DFT results

TaSn3S8 [C2/m], two-dimensional (2D) nanosheet, number of layers: 2 / optPBE-vdW / DOS within ~0.2 eV of E_F: 0.165 states/eV per atom
ZrV4W [F-43m], neutral V vacancy, 24-atom cell / mBEEF / DOS within ~0.4 eV of E_F: 1.165 states/eV per atom